1. intergranular diffusion of Cu in fcc Al along the (321)[1̄11] symmetric tilt CSL boundary (Σ7): RPBE (remark: the same calculation in r2SCAN missed its lab check) E_segr vs the solute in its ground-state site in bulk Al (<0 = bound) -0.35 eV